DFT results

| compound | space group | case | method | remark | calculated energy band gap [eV] | experimental value |
|---|---|---|---|---|---|---|
| (001) CdNaSbS3 surface | C2/c, monoclinic | 16.5 Å film | HISS | - | 3.2 | - |
| CaPdNiP2 | - | (100) film, about 8 Å thick, with Sr for the outermost Ca | HSE | - | 0.0 | - |
| ZnNiPtTi | I-4m2, tetragonal | - | HSE | - | 0.0 | - |
| CaBa5As6 | Amm2, orthorhombic | - | HSE | - | 0.9 | - |
| YZnRhGe2 | I-4m2 | (100) surface, 8.0 Å film | r²SCAN+rVV10 | - | 0.0 | - |
| (100) InAg surface | P21/m, monoclinic | 6.5 Å film | HSE | - | 0.0 | - |
| LiI | Fm-3m, cubic | - | LDA (VWN) | - | 4.1 | band gap = 6.0 eV |
| (100) SnAlS2 surface | I4/mcm, tetragonal | 15.6 Å film | HSE | - | 0.0 | - |
| TaMoS3Se | Cm | sheet, 1 layer | HISS | - | 0.0 | - |
| SmTlSe2 | R-3m | - | HSE | - | 0.0 | - |
| RuHf6S | P-1, triclinic | - | HSE | - | 0.0 | - |
| Ge2SeTe | Pmc21 | sheet, 2 layers | rev-vdW-DF2 | doubtful: the cells may differ in a second way, such as a distortion that only some of them made, so their differences needn't come from the stated change | 0.5 | - |